LAK on r2SCAN geometries gives a Ga atom (bonded to 4 O; 3.89 Å from the defect) at an O vacancy holding two H (charge +2; as one H on metal and a hydroxyl; the missing O was bonded to 3 In and 1 Ga; nearest metals In at 2.0 Å, In at 2.2 Å, Ga at 2.4 Å, In at 2.8 Å and In at 3.8 Å) in indium gallium oxide (amorphous, 1 In per 1 Ga) (remark: such values missed their lab check; a learned potential made the glass) a quadrupole interaction constant C_Q of the ⁷¹Ga nucleus of -27.5 MHz.
HSE06 ΔSCF on r2SCAN+rVV10 geometries predicts that an Al atom (bonded to 3 H and N, and to O of the surface) of intact adsorbed AlH3(NEtMe2) on (0001)-oriented α-Al2O3 with its surface hydroxylated to 15.3 bridging OH per nm² (adsorption density 0.73 nm⁻²) (remark: not checked against measurements) has a core-level Al 2p3/2 binding-energy shift (relative to Al bonded to 3 H and N in gaseous AlH3(NEtMe2)) of -1.05 eV.
PW6B95-D3(BJ)//ωB97X-D3(BJ) gives the gas-phase protolysis Cu(hfac)(cod) + HCl → Cu(cod)Cl + Hhfac (Hhfac: hexafluoroacetylacetone (enol), cod: 1,5-cyclooctadiene, hfac: hexafluoroacetylacetonate) (remark: the same calculation in ωB97M-V missed its lab check on transition metals' reaction enthalpies) a molar reaction enthalpy ΔrH at T = 298 K of 20.0 kJ mol⁻¹.
GGA-PBEsol predicts that zirconium substituted for silicon at the coincidence interface between silicon-terminated CoSi2(111) and tantalum-terminated WC-structured TaN(0001) (0.86 nm² of interface per solute atom, surface cell ratio 7:12, relative rotation 10.9°, residual TaN strain -2.2% / -2.2%) (remark: the same calculation in r2SCAN missed its lab check; an idealized interface, with no sites tried inside the TaN; the conductor would break within itself first) has a solute-induced change in the work of separation per solute atom in the Rice-Wang model, solute on the TaN side after fracture (negative = embrittling) of 3.12 eV.
r2SCAN on r2SCAN+rVV10 geometries gives a surface Ru atom (bonded to 6 Al and 4 Ru, and to C of the adsorbate; 0.1 Å above the adsorbate-free surface's top heavy atom; one of 4 alike) beside intact adsorbed MgCp2 on clean (110)-oriented RuAl surface (adsorption density 1.00 nm⁻²) (remark: partly dissociated, with a bond stretched by over 18%; at best metastable, as a reacted form is lower) a ground-state q_Bader(Ru) of -1.62 e and a Bader charge on Ru in the core-hole state, including the charge of the hole of -1.47 e.
optB88-vdW//rev-vdW-DF2 predicts that CF3C(O)CC(CF3)O* → CF2C(O)CC(CF3)O* + F* on η2-CuAl(001) (Al/Cu-terminated, axis convention b < c < a) (remark: the same calculation in rev-vdW-DF2 missed its lab check) has a transition-state energy relative to the adsorbed reactant of 0.17 eV.
r2SCAN + T-matrix and Boltzmann transport predicts that B_Ga in alpha-Ga2O3 (off-site B, q = +4, direction-averaged, carrier scattering not included) (remark: this method missed its lab check on dopants that give free carriers; the defect's scattering is probably a little low; rough, as an atom is too loosely held to be harmonic) has a 300 K lattice thermal conductivity at a defect density of 1E17 cm-3 of 16.3 W m⁻¹ K⁻¹, a lattice component of the thermal conductivity at 300 K with 1 × 10¹⁸ defects per cm³ of 16.1 W m⁻¹ K⁻¹, a lattice thermal conductivity κl (300 K, 1e19 defects/cm³) of 14.6 W m⁻¹ K⁻¹, a κ_latt(300 K) at a defect concentration of 1×10²⁰ cm⁻³ of 9.44 W m⁻¹ K⁻¹ and a kL (300 K, defect conc. 1e21 cm⁻³) of 3.85 W m⁻¹ K⁻¹.
r2SCAN-D4 on a saddle from the learned potential OrbMol-v2 predicts that the gas-phase ligand substitution of RuF5 with SiH3N(CH3)2, giving Ru(N(CH3)2)F4 and releasing SiH3F (remark: not checked against measurements; DFT didn't confirm this saddle) has a relative electronic energy of the doublet TS (separated reactants = 0) of -75.8 kJ mol⁻¹.